## Na2Si2O5 glass, reaction Na-O + H2O → Na-OH + H-O of one molecule with one Na-O bond, at one 2.33 Å bond picked as typical, with the attacked Na bonded to 5 O, and the leaving O to 1 Si and 3 Na at angles of 94°, 101° and 113° to the bond
r²SCAN on r²SCAN+rVV10 geometries results
remark: the same calculation in r2SCAN+rVV10 missed its lab check on reaction energies; a learned potential made the glass; other bonds change too; the search is unsure in glasses with a metal; the attacked bond doesn't fully break
net reaction energy E_rxn (reference: molecule in vacuum and empty glass matrix, negative values favorable): 0.57 eV

## formation of 2 H* from surface-bound H2 on the (110) facet of Mo with C6H6 already adsorbed at an areal density of 2.3 nm⁻², 1.75 nm² cell
r²SCAN+rVV10//rev-vdW-DF2 results
remark: not checked against measurements
ΔE_r (each adsorbed species calculated separately): -1.02 eV

## elementary step CH3CH2CH2* + * → CH3CHCH2* + H* on Mo3Si(110) with Si termination
optB88-vdW//rev-vdW-DF2 results
remark: not checked against measurements
ΔE_r (each adsorbed species calculated separately): 0.83 eV

## surface reaction Al(CH3)2ClF_ads → Al(CH3)ClF_ads + CH3_ads at the Al/Rh-terminated (110) surface of RhAl
optB88-vdW//rev-vdW-DF2 results
remark: this method puts whole depositions too far uphill
ΔE_r (each adsorbed species calculated separately): -0.31 eV

## SiF_ads + H_ads -> HF_ads + Si_ads on CoSi2(111) (Si-terminated)
optB88-vdW//rev-vdW-DF2 results
remark: not checked against measurements
ΔE_r (each adsorbed species calculated separately): 1.55 eV

## the reaction CH3C(O)CCHC(CCH)CH(C)CH2* → CH2CH(C)C(CCH)CHC* + CH3CO* on Ru(10-15)
RPBE//rev-vdW-DF2 results
remark: not checked against measurements
ΔE_r (each adsorbed species calculated separately): 0.20 eV

## the reaction hfac* → CF2C(O)CHC(CF3)O* + F* on Al-terminated θ-CuAl2(001), hfac: hexafluoroacetylacetonate
RPBE//rev-vdW-DF2 results
remark: not checked against measurements; the surface itself rearranges
ΔE_r (each adsorbed species calculated separately): -1.77 eV

## amorphous HfO2 with 6.7 OH per nm², reaction O-H* + Hf(NMe2)4 → O-Hf(NMe2)3* + HNMe2 (Hf(NMe2)4 = tetrakis(dimethylamido)hafnium) at a full inhibitor layer of acetylacetone (enol) (bound by Hacac + OH* → C5H7O2* + H2O; 3.3 per nm²), 1.19 nm² cell
rev-vdW-DF2//r²SCAN+rVV10 results
remark: not checked against measurements; a surface atom is drawn up, over an unknown barrier; one patch of a glass that a learned potential made
reaction energy to the adsorbed products, relative to the separated reactants: 0.54 eV
reaction energy from the separated reactants to the separated products: 0.59 eV